[GGA-PBEsol] KMg3ZnBi3 (space group R3m) (remark: doubtful: the cell and its end members may not have kept one structure): alloy formation enthalpy from the R-3m parent compounds KMg₄Bi₃ and KZn₄Bi₃ = 13.04 meV/atom
[GGA-PBEsol] intermetallic Hf₃Ru₂Ir (space group P4/mmm): V/N = 17 Å^3/atom